DFT results

tetragonal Nb6WMn (space group No. 139) | r2SCAN meta-GGA | maximum ρλ over the transport axes: 13.4 ×10⁻¹⁶ Ω m²
rhombohedral ScMgAu4Al2 (space group No. 166) | r2SCAN meta-GGA | maximum ρλ over the transport axes: 13.0 ×10⁻¹⁶ Ω m²
orthorhombic La3Ge2Cl (space group No. 71) | r2SCAN meta-GGA | maximum ρλ over the transport axes: 162 ×10⁻¹⁶ Ω m²
orthorhombic Zr6Ir5Cu (space group No. 71) | r2SCAN meta-GGA | maximum ρλ over the transport axes: 12.8 ×10⁻¹⁶ Ω m²